First-principles data

1. substitutional Mo replacing one N atom at a depth of 4.8 Å beneath the N-terminated ε-TaN(10-11) surface, relaxed Mo position: off-site: rev-vdW-DF2 (remark: metastable, as a structure with a displaced host atom lies over 1 eV lower) z(Mo) − z(top atoms of clean surface) -4.32 Å, shift of Mo from its lattice site 0.95 Å, Mo–Ta NN distance 2.25 Å, Mo–N NN distance 2.30 Å, QTAIM charge of Mo -0.40 e, maximum relaxation distance of any host atom 0.67 Å
2. Mo substituting for one Ti atom 1.3 Å beneath the Si-terminated (021) surface of C49-TiSi2, lattice parameters a < c < b: rev-vdW-DF2 (remark: the real surface would probably be partly covered by its own adatoms) z(Mo) − z(top atoms of clean surface) -1.43 Å, shift of Mo from its lattice site 0.15 Å, Mo–Si NN distance 2.49 Å, QTAIM charge of Mo 0.22 e, maximum relaxation distance of any host atom 0.14 Å